Computed values

formula; case; functional; remark; result
free-standing slab model of the anatase (I41/amd) TiO₂ (101) surface containing 4 cation layers; 2 by 1 cell, each surface having taken up 4 HF for every 39 Å²; r²SCAN+rVV10; "not checked against measurements; some molecules are loosely bound and turn easily; sensitive to the arrangement of H"; "mean bond length of F bound to 1 cation (at the face with the higher vacuum level) 1.80 Å; mean Bader charge of F bound to 1 cation (at the face with the higher vacuum level) -0.64 e; mean d(M–F_2c) on the higher-E_vac face 1.99 Å; mean QTAIM charge of F coordinated by 2 cations at the surface with the higher vacuum level -0.71 e; mean Bader charge of FH bound to no cations (at the face with the higher vacuum level) -0.05 e; mean d(M–O_3c) on the higher-E_vac face 1.95 Å"
slab model of the orthorhombic Pca21 HfO₂ (011) surface (free-standing, 8 cation layers); 1×2 slab, polar c axis, 3 added F⁻ at the positive face and as many F on O sites at the negative face per 74 Å² cell; r²SCAN+rVV10; "not checked against measurements; it may have no barrier to the lower form; only metastable"; "mean bond length of F bound to 1 cation (at the polarization's negative face) 1.91 Å; mean Bader charge of F bound to 1 cation (at the polarization's negative face) -0.70 e; ⟨M–F⟩ bond length of 2-coordinated F at the negative polar (P⁻) termination 2.18 Å; mean atoms-in-molecules (AIM) charge per F atom bonded to 2 cations at the negative (P−) polar face -0.77 e; ⟨M–O⟩ bond length of 2-coordinated O at the negative polar (P⁻) termination 2.01 Å; mean atoms-in-molecules (AIM) charge per O atom bonded to 2 cations at the negative (P−) polar face -1.31 e"